Computed values

compound	symmetry	system	method	remark	result
a single Ir adatom at an A step (with a square microfacet) of Hf(0001)	-	-	transition-state theory on PBEsol	the same calculation in r2SCAN+rVV10 missed its lab check on barriers; the prefactor is assumed, and may be tenfold off	exchange rate per path for step descent at 25 °C 680 s⁻¹; exchange rate per path for step descent at 100 °C 58000 s⁻¹; exchange rate per path for step descent at 250 °C 9.2e+06 s⁻¹; exchange rate per path for step descent at 400 °C 1.5e+08 s⁻¹
(2×1)-reconstructed Si(100) surface with each dimer atom capped by a single F	-	etch step (*Si)2(*SiF)SiF → the surface without it + SiF2(g) (SiF2 leaving, with its neighbour's F; doped with P; P in place of a subsurface Si, two bonds from the site), lateral cell size: 1.18 nm²	rev-vdW-DF2//r2SCAN+rVV10	r2SCAN+rVV10 missed its lab check on barriers; a state is metallic, and so sensitive to the k-mesh; for the first to leave a perfect terrace; for very heavy doping, and the dopant's effect is uncertain by about 0.1 eV; the saddle may be that of another motion	energy barrier 3.28 eV; activation barrier in the backward direction from an intermediate 0.85 eV; overall E_a (max. rise from any state to a later one, incl. desorption) 3.62 eV
non-crystalline In-Zn oxide of metal composition In:Zn = 1:3	-	O atom (bonded to 2 In and 2 Zn; 3.85 Å from the defect) at an O vacancy (charge +2; the missing O was bonded to 3 In and 1 Zn; nearest metals In at 2.0 Å, Zn at 2.3 Å, In at 2.4 Å, In at 2.7 Å and In at 3.5 Å)	LAK on r2SCAN geometries	such values missed their lab check; a learned potential made the glass; includes a lasting rearrangement of the glass	NQCC C_Q for ¹⁷O 1.53 MHz
bixbyite In₂O₃	-	Ag_In defect, charge +1, spin 1/2, on the In site with 6 O at a mean 2.18 Å, about Ci symmetry, nucleus: In with 6 O at 2.12 to 2.26 Å, 3.37 Å from the atom with the most spin, mean of 2 alike	HSE06	the sign means little, as η is near 1	e²Qq/h of ¹¹⁵In 90.7 MHz; asymmetry of the EFG tensor 0.97
C	Fd3̄m	B_C-N_C complex, charge -1, spin 1/2, about Cs symmetry, nucleus: C with 3 C at 1.48 Å, with the most spin	r2SCAN on HSE06 geometries	-	spin-up minus spin-down electron count in the atom's Voronoi cell 0.517 electrons
Os	P6₃/mmc	vacancy-assisted Fe migration, replacing osmium, with an osmium-site vacancy as its partner	RPBE on r2SCAN geometries	-	μ(Fe) in the lowest-energy state 1.98 Bohr magnetons
S monomer on bare NiAl(110)	-	-	rev-vdW-DF2	not checked against measurements	atomic adsorption energy with respect to the isolated atom (negative means binding) -4.924 eV
α-PbO₂-type TiO₂ with 1 Ga and 1 V both substituting for Ti per 16 formula units	-	relaxed to zero stress, lowest-energy configuration sampled	r2SCAN+rVV10	this method missed its lab check; these methods wrongly put other TiO2 phases below rutile; the α-PbO2-type cell's phonons weren't tested	total-energy difference (this phase minus rutile) -29.4 meV per formula unit
OH-functionalized amorphous SiO₂ (4.1 groups/nm²)	-	reaction (O)2Si(OEt)2* + H2O → (O)2Si(OH)(OEt)* + EtOH (co-reactant's ligand exchange; following O-H* + Si(OEt)4 → O-Si(OEt)3* + EtOH and then O-H* + O-Si(OEt)3* → (O)2Si(OEt)2* + EtOH; the grafted Si is bonded to two O of the surface), computational cell spanning 1.45 nm^2	transition-state theory on r2SCAN+rVV10	this method missed its lab check on barriers; one patch of a glass that a learned potential made	log10 of the reaction rate per free site (s⁻¹) from the gas phase at 1 Torr and 100 °C -7.2; log10 of the reaction rate per free site (s⁻¹) from the gas phase at 1 Torr and 200 °C -5.6; log10 of the reaction rate per free site (s⁻¹) from the gas phase at 1 Torr and 300 °C -4.5; log10 of the reaction rate per free site (s⁻¹) from the gas phase at 1 Torr and 400 °C -3.7; log10(k/s⁻¹) from the adsorbed state at 100 °C -3.3; log10(k/s⁻¹) from the adsorbed state at 200 °C -0.5
MgO	Fm-3m	Sc on Mg's site next to Sc on Mg's site, charge 0, spin 1, about D2h symmetry, nucleus: Mg with 6 O at 2.08 to 2.15 Å, 2.95 Å from the atom with the most spin, mean of 4 alike	r2SCAN on HSE06 geometries	-	²⁵Mg NQCC -1.09 MHz; spin-up minus spin-down electron count in the atom's Voronoi cell 0.020 electrons
InGaZnO4	P2/m	Zn on Ga's site next to a vacancy of Ga, with its cations ordered, net spin 3 μB at charge +1 and 2 μB at charge 0, in a metastable form at charge +1	DD-r2SCAN	the same atoms are lower as another defect	mass-weighted atomic displacement between the relaxed +1 and 0 charge states 3.93 amu^½ Å; ΔR_max between charge states +1 and 0 0.30 Å
non-crystalline In-Ga oxide of metal composition In:Ga = 1:2	-	Ga atom (bonded to 4 O at 1.82 to 1.99 Å), non-defective cell, melt-quench realization 4	LAK on r2SCAN geometries	such values missed their lab check; a learned potential made the glass	⁷¹Ga quadrupolar coupling constant C_Q -28.5 MHz
Nb1 P1	I4₁md	mode I cleavage on (001), NbAs-type, cleaved between atomic layers 1.91 Å apart to give Nb- and P-terminated surfaces	r2SCAN	r2SCAN probably overstates the clean faces' magnetism	normal traction T_n at rigid opening δ = 0.15 Å 17.2 GPa; normal traction T_n at rigid opening δ = 0.3 Å 27.5 GPa; normal traction T_n at rigid opening δ = 0.45 Å 32.1 GPa; normal traction T_n at rigid opening δ = 0.6 Å 33.1 GPa; normal traction T_n at rigid opening δ = 0.8 Å 31.2 GPa; normal traction T_n at rigid opening δ = 1.05 Å 26.2 GPa
non-crystalline Ga-Zn oxide of metal composition Ga:Zn = 5:1	-	O atom (bonded to 3 Ga; 3.24 Å from the defect) at an O vacancy (charge 0; the missing O was bonded to 3 Ga; nearest metals Ga at 1.5 Å, Ga at 1.6 Å, Ga at 2.1 Å, Ga at 3.6 Å and Ga at 3.7 Å)	r2SCAN	not checked against measurements; a learned potential made the glass; with the core hole its sign may differ	O 1s binding energy shift in the initial-state approximation, relative to the O mean in the pristine film 0.59 eV; O 1s BE shift (initial state only, same atom, defective minus pristine) -0.37 eV
aqueous species Ga(C₃H₄N₂)₃(H₂O)₃³⁺	-	octahedral, singlet, ligand bound by 3 ring N, protonated at ring N ×3; ligand, in any protonation state: imidazole	B3LYP-D4/C-PCM with 12 explicit outer waters	-	d_av(Ga–N_ring) 2.040 Å; d_avg(Ga–OH₂) 2.026 Å; number of hydrogen bonds donated to outer-sphere water molecules 8; H-bond count with outer waters (solute as acceptor) 0.00
TaN	Fm-3m	-	r2SCAN	not checked against measurements	area-normalized bulk ballistic conductance G_bal/A along [12̄1] at room temperature 1.65 ×10¹⁵ S/m²
zinc-blende ZnS(110) slab bearing two intact H₂S, one SH and one H for every three surface Zn atoms	-	band of the symmetric Hf-Cl stretch of Cl bonded to Hf (mixed with the Zn-S stretch of SH bonded to Hf and Zn; one mode per cell) at the reacting site after the step S-H* + HfCl4 → S-HfCl3* + HCl, slab model with a cell area of 1.2 nm²	r2SCAN+rVV10	not checked against measurements; the product may have lower forms	IR band intensity per simulation cell (electric field along the surface normal) 4.2 km/mol
Ga1 N1	-	Mn_Ga-V_N complex, charge +3, spin 2, about Cs symmetry, nucleus: N with 1 Mn at 1.91 Å and 3 Ga at 1.97 to 1.99 Å, 1.91 Å from the atom with the most spin	HSE06	-	principal component of A(¹⁴N) with the smallest absolute value -1.14 MHz; ¹⁴N HFC principal value A_ii (second largest in magnitude) -1.53 MHz; largest-magnitude principal component of the nitrogen-14 hyperfine interaction -6.60 MHz; core polarisation term of the ¹⁴N isotropic HFCC 1.27 MHz
the gas-phase abstraction Ru(CH2CHCHCH2)(PhEt) + Br → Ru(cyclo[C(CH2CH2)CHCHCHCHCH])(CH2CHCHCH2) + HBr	-	PhEt: ethylbenzene	ωB97X-D3(BJ)	-	r(C–H) of the reacting bond in the first reactant 1.10 Å; first-reactant Mayer bond order for the C–H bond that undergoes reaction 0.97; Hirshfeld partial charge on the Ru atom of the first reactant 0.32 e; partial charge on the reacting carbon atom of the first reactant (Hirshfeld) -0.12 e
C adatom on Rh(100)	-	-	RPBE	not checked against measurements	atomic adsorption energy with respect to the isolated atom (negative means binding) -7.715 eV
C–SiH₃ bond scission in cyclo[C(CH₃)(SiH₃)CHCHCHCH]* giving (MeCp)* + SiH₃* on Si-terminated HfSi(210) (lattice axes b < c < a)	-	-	rev-vdW-DF2	this method missed its lab check	barrier height from the adsorbed reactant to the transition state 0.39 eV; transition-state energy referenced to the vapor-phase reactant -1.60 eV
Al(CH3)3 adsorbed on Al/Rh-terminated RhAl(110) precovered with 15.8 Rh per nm²	-	1.01 nm² cell	r2SCAN+rVV10//rev-vdW-DF2	the same calculation in rev-vdW-DF2 missed its lab check on clean surfaces; a bond is so stretched that an adsorbate may be little more than its pieces; an adsorbed state may be short-lived; it may split as it lands	adsorption energy (negative values indicate binding) -2.83 eV; adsorption energy penalty vs. the clean surface (positive = weaker binding) -1.16 eV
sapphire (Al₂O₃)	-	Si_Al-Si_Al complex, charge -2, C3 symmetry, local vibrational mode: the 2nd highest of 2	r2SCAN	its lab check passed, but had no case like this; may lie within the host's longitudinal optical band	harmonic vibrational frequency shift on substituting ³⁰Si for the defect's ²⁸Si -5.1 cm-1
initially bare Mo(110), then modified (added Br: 10.7 per nm²)	-	recoil ejection of Br from the surface, kick along the outward normal to the Br atom, which has 1 Br-Mo bond to the surface and is outermost, 0.84 nm² cell at 0 K, one trajectory after a recoil of 2.502 eV	r2SCAN molecular dynamics	the fragment may still share charge with the slab where its flight was stopped	maximum attractive force on the departing Br atom 0.81 eV/Å; height of the Br atom above its initial position when the force peaks 1.00 Å; polar emission angle as the Br comes clear of the surface 0 deg; surface-parallel component of the Br kinetic energy at escape 0.00 eV; total kinetic energy of the slab atoms at the moment the Br comes clear 0.08 eV; maximum substrate atom displacement at the moment of Br escape 0.46 Å
monoclinic HfO₂	P2₁/c	Pd_Hf defect, charge -3, spin 1/2, about C1 symmetry, nucleus: Pd with 4 O at 2.09 to 2.26 Å, part of the defect and with the most spin	HSE06	transition-metal guests' couplings missed their lab check; the orbital term is left out, and may be large	¹⁰⁵Pd hyperfine tensor eigenvalue of smallest absolute value 93.4 MHz; ¹⁰⁵Pd principal hyperfine constant A_2 (middle in magnitude) 104 MHz; ¹⁰⁵Pd principal hyperfine coupling of largest magnitude 231 MHz; core-polarisation contribution to A_iso(Pd-105) 27.6 MHz
the gas-phase dissociative electron attachment e⁻ + MgH(NEt2) → MgH + NEt2⁻	-	-	PBE0-D3(BJ)//ωB97X-D3(BJ)	not checked against measurements	thermochemical threshold E_th(0 K) 2.27 eV
cluster of 3 magnesium atoms on a bare (101̄0)-oriented wurtzite ZnO substrate	-	most stable structure that is 3D or stands on the surface	r2SCAN+rVV10	-	shortest intracluster Mg–Mg distance 3.12 Å; shortest distance to a surface O atom 1.98 Å; Q_Bader of the cluster 2.39 e; total Hirshfeld spin moment of the cluster 0.8 Bohr magnetons; adhesion energy relative to the free cluster frozen in its supported geometry (positive = bound) 5.07 eV
non-crystalline Ga-Zn oxide of metal composition Ga:Zn = 2:1	-	O atom (bonded to 2 Ga and 1 Zn; 3.23 Å from the defect) at interstitial H (charge +1; as a hydroxyl; nearest metals Zn at 2.4 Å, Ga at 2.5 Å, Ga at 2.8 Å, Ga at 2.8 Å and Ga at 2.9 Å)	r2SCAN	not checked against measurements; a learned potential made the glass; includes a lasting rearrangement of the glass; without the cell's charged background, about 0.2 eV higher per unit of positive charge; with the core hole its sign may differ	O 1s binding energy shift in the initial-state approximation, relative to the O mean in the pristine film 0.12 eV; O 1s BE shift (initial state only, same atom, defective minus pristine) 0.69 eV
the reaction cyclo[CH(SiI2)CHCHCHCH]* → cyclo[CH(SiI)CHCHCHCH]* + I* on Ni/Si-terminated NiSi(010) (axes b < a < c)	-	-	rev-vdW-DF2	this method missed its lab check; a bond is so stretched that an adsorbate may be little more than its pieces	barrier height from the adsorbed reactant to the transition state 0.10 eV
elementary step AlH(CH₃)₂I(ads) + Cu(ads) → Al(CH₃)₂I(ads) + CuH(ads) on η2-CuAl(001) (Al/Cu termination, axes b < c < a)	-	-	harmonic transition-state theory on optB88-vdW//rev-vdW-DF2	the same calculation in rev-vdW-DF2 missed its lab check on barriers; the saddle is only one stage's, and another may be higher; the barrier may be too low, as DFT didn't follow the whole path; DFT didn't follow the whole path	200 °C forward rate constant per site at unit coverages, log10(k/s⁻¹) 8.4; 300 °C forward rate constant per site at unit coverages, log10(k/s⁻¹) 9.1; 400 °C forward rate constant per site at unit coverages, log10(k/s⁻¹) 9.5; log10(k_rev/s⁻¹) at 300 °C, per site at unit coverages 6.2
lone Pd adatom at a square-microfaceted A step on Ru(0001)	-	-	transition-state theory on PBEsol	the same calculation in r2SCAN+rVV10 missed its lab check on barriers; the prefactor is assumed, and may be tenfold off	exchange rate per path for step descent at 25 °C 5.6e-06 s⁻¹; exchange rate per path for step descent at 100 °C 0.019 s⁻¹; exchange rate per path for step descent at 250 °C 200 s⁻¹; exchange rate per path for step descent at 400 °C 34000 s⁻¹
perovskite-phase CaTiO₃ with Ba occupying 6 of the Ca sites and Zr occupying 6 of the Ti sites in 8 formula units	-	one SQS supercell relaxed to zero stress, P1 symmetry	r2SCAN+rVV10	not checked against measurements	average bond length at the Ca sites 2.596 Å; smallest nearest-neighbor distance around Ca 2.441 Å; effective coordination number (ECoN) of Ca 7.3; maximum Ca displacement from the ideal position 0.52 Å; average bond length at the Ba sites 2.869 Å; smallest nearest-neighbor distance around Ba 2.662 Å